First-principles data

## Ca2YTaO6 (space group P21/c, monoclinic)
r²SCAN results
net moment: 0.00 μB/atom

## Ba3Au (space group P6322, hexagonal)
r²SCAN results
net moment: 0.08 μB/atom

## GeTa2O7 (space group Cc, monoclinic)
GGA-PBE results
net moment: 0.00 μB/atom

## LiMnSbO4 (space group P4/nmm, tetragonal)
r2SCAN+U results
net moment: 0.00 μB/atom